| Formula | Symmetry | Case | Functional | Remark | Result |
|---|---|---|---|---|---|
| FeLaCN | P4/nmm | (100) face, 5.4 Å film | BLYP | - | magnetic moment 0.43 μ_B/atom |
| Hf3Ta2NbC6 | P3m1 | Zr substituting for Hf (site 2 of 3), 1 in 9 | PET-OMAD-S (machine-learned potential) | - | ΔE_sub 0.15 eV |
| CaBaSb | P4/nmm | (100) face, 7.4 Å film | HSE06 | doubtful: it includes the strain energy of another functional's geometry | surface energy 0.41 J/m^2 |
| ordered Sc0.625In0.375N | P4mm | Pb_In (site 2 of 3), 8.33% Pb | HSE06 | doubtful: a missing or small moment may come from starting with too little spin, or none | computed width of the largest electronic gap close to E_F 0.963 eV; computed energy of the lowest unoccupied state relative to the highest occupied state 0.000 eV; M_tot per cell 0.000 Bohr magnetons; largest on-site spin moment 0.000 Bohr magnetons |
| Ca3Pt2Ga9 | C2/m | - | r2SCAN+D3(BJ)+SOC | - | near-Fermi-level density of states (DOS, window half-width ≈ 0.4 eV) 0.299 states/eV per atom |
| Zr3Ta2Ti3Si8 | Pm | - | PBEsol | - | near-Fermi-level density of states (DOS, window half-width ≈ 0.4 eV) 0.470 states/eV per atom |
| InAg4Sc5 | P4/mmm | (110) face, 7.2 Å film | r²SCAN | - | workfunction 3.66 eV |
| MoVTi2C4 | R3m | (11-20) face, 6.0 Å film | r²SCAN | - | mean distance to the closest neighbouring atom 1.991 Å; height difference between the highest and lowest nuclei in the film 4.596 Å; minimum atomic pair distance r_min 1.890 Å |
| CaLiAs | P4/nmm | (001) face, 13.7 Å film | LAK | doubtful: it includes the strain energy of another functional's geometry | surface energy 0.60 J/m^2 |
| Cu2BeGeSe4 | I-42m | - | LDA | - | near-Fermi-level density of states (DOS, window half-width ≈ 0.4 eV) 0.174 states/eV per atom |
| BiMgBaF | P4/nmm | Ag_Mg, 1 in 8 | LDA | doubtful | M_tot per cell 0.006 Bohr magnetons; largest on-site spin moment 0.001 Bohr magnetons |
| SnRu2Mn | Fm-3m | (110) face, 4.3 Å film | r2SCAN+rVV10 | not the ground state; doubtful | magnetic moment 0.52 μ_B/atom |
| ZnKSb | P63/mmc | (11-20) face, 9.0 Å film | r²SCAN | - | computed lowest direct bandgap 1.548 eV |
| MoTaN | Cm | - | r2SCAN+D3(BJ) | - | near-Fermi-level density of states (DOS, window half-width ≈ 0.2 eV) 0.580 states/eV per atom; average v_F 3.716 10⁵ m/s |
| SnLiCsCl6 | P312 | (11-20) face, 13.0 Å film | sX-LDA | - | CBM depth below vacuum 4.77 eV |
| Zn2Hg2CdTe5 | I-4m2 | (100) face, 8.9 Å film | LDA | doubtful: it includes the strain energy of another functional's geometry | surface energy 0.41 J/m^2 |
| Sr5CaO6 | C2/m | - | HSE06 | - | atomic volume 16.6 Å3/atom |
| Cs2PuO2Cl4 (dicesium plutonyl tetrachloride) | C2/m | (001) face, 5.9 Å film | HSEsol | - | valence band maximum below the vacuum level 7.70 eV |
| Al7Mg2Ba3 | C2/m | neutral V_Mg, 36-atom cell, from the pure elements | HSE06 | doubtful: it includes the strain energy of another functional's geometry | E_form 1.04 eV |
| PdLa2As | Cmcm | (001) face, 8.7 Å film | PBEsol | - | near-Fermi-level density of states (DOS, window half-width ≈ 0.2 eV) 0.841 states/eV per atom |
| BiHfMg | P4/nmm | (100) face, 6.5 Å film | HSE06 | - | computed band gap 0.00 eV |
| GaPd2SrSi | P4/nmm | (100) face, 4.3 Å film | PBEsol | - | surface energy 1.03 J/m^2 |
| Ni3LaSi2 | P63/mmc | - | PBEsol | - | formation energy -0.73 eV/atom |
| Al4P2AsSb | Amm2 | neutral V_As, 32-atom cell | PBEsol+D3(BJ) | doubtful: the moment doesn't fit the electron count, so bands are partly filled on this k-mesh | M_tot per cell 0.553 Bohr magnetons; largest on-site spin moment 0.027 Bohr magnetons |